Calculated properties

formula; symmetry; theory; remark; enthalpy of formation [eV per atom]; measured
Sc4Ga3N7; Cm; PET-OMat-S (machine-learned potential); -; -1.10; -
WZrYbO6; No. 99; r²SCAN; doubtful: it includes the strain energy of another functional's geometry; -3.04; -
rock-salt CaTe; Fm-3m; PET-OMat-S (machine-learned potential); -; -1.65; formation enthalpy -263.6 kJ/mol (B1, 298.15 K)
NbBPb2; R3m; PET-OMat-S (machine-learned potential); doubtful: it relaxed to a cell whose proportions differ from the given one's by over 8%; 0.35; -
MoSiC2; No. 186; PET-MAD-S 1.6 (machine-learned potential); -; 0.22; -
ordered Cd0.75Hg0.25Te; No. 160; rev-vdW-DF2; -; -0.30; -
Zn4CuRe3; No. 229; PET-OMat-S (machine-learned potential); -; 0.45; -
Cu3Ni; No. 166; PBE; -; 0.01; -
ReMoS2Te2; No. 156; r²SCAN; doubtful: it includes the strain energy of another functional's geometry; -0.30; -
NiFe; Pm-3m; WC; doubtful: it includes the strain energy of another functional's geometry; 0.11; -
Co2Tb2BaO7; No. 12; PBE+U; -; -2.71; -
Th3Ge2; No. 127; r2SCAN+SOC; -; -0.76; -